First-principles data

| Compound | System | Theory | Remark | Result |
|---|---|---|---|---|
| film of monoclinic Co₂Al₉(001) on spinel ZnRh₂O₄(100) | - | r2SCAN+rVV10 with HSE06 band edges | this method failed a lab check: a barrier's change between two metals on one substrate | electron barrier height 1.07 eV; hole barrier height 1.86 eV |
| film of Mo(110) on Sr-terminated SrMoO₃(001) | - | r2SCAN+rVV10 | - | separation work 1.29 J m-2; effective work of adhesion min(W_sep, 2γ_metal) 1.29 J m-2; angle of contact 128 deg; interface distance d_int 2.40 Å |
| hexagonal La(0001)/trigonal Cs₂PtC₂(101̄0) junction | - | r2SCAN+rVV10 | - | shortest nearest-neighbour distance across the interface 2.80 Å; interface dipole potential step ΔV 2.03 eV |
| Fm-3m PaAs(100) on R3m ZrCl2(0001) | - | r2SCAN+rVV10 with HSE06 band edges | this method failed a lab check: a barrier's change between two metals on one substrate | electron barrier height 0.36 eV; hole barrier height 1.01 eV |
| Al₀.₈P₀.₂O₁.₇ gate dielectric on Ge₇Sn | - | dielectric-dependent PBE0 | a learned potential made the glass; this method failed its lab check | calculated energy gap of the insulator 8.116 eV |
| interface between largely disordered La₃Cd and ZrO₂ | - | DFT-r2SCAN | a learned potential made the glass; this method failed its lab check | metal gate effective work function 3.446 eV |
| Nb₃SiTe₆ homobilayer | - | r2SCAN+rVV10 | - | normal interface stiffness (Knn) 62.5 GPa/nm; shear stiffness Ks 17.7 GPa/nm; interlayer gap d_gap (nucleus to nucleus) 3.277 Å |
| interface between crystalline TaW and Al₂O₃, with 7 interfacial O atoms per nm² | - | DFT-r2SCAN | a learned potential made the glass | metal work function after separation from the dielectric 5.039 eV; work of separation with slabs frozen at the interface geometry 1.601 J m-2 |
| interface between HfZn₂ and Ge(110) | - | r2SCAN with HSE06 band edges | this method failed its lab check | electron barrier height 0.66 eV; hole barrier height -0.01 eV |
| D8m W₅Si₃(100)/wolframite-type ZnWO₄(010) junction | - | r2SCAN+rVV10 | this method failed a lab check: work of separation | ideal work of separation (W_sep) 1.58 J m-2 |
| interface between Pt₂Si and Si(110), with segregated As | - | r2SCAN with HSE06 band edges | this method failed its lab check | electron barrier height 0.46 eV; hole barrier height 0.66 eV |
| Co substituting for Ni at the type-B NiSi₂(111)/Si(111) interface | incorporated dose: 1.95x10^14 at/cm2 | DFT-HSE06 | an idealized interface; the same calculation in r2SCAN failed its lab check | Schottky barrier height for electrons 1.03 eV; hole barrier height 0.12 eV |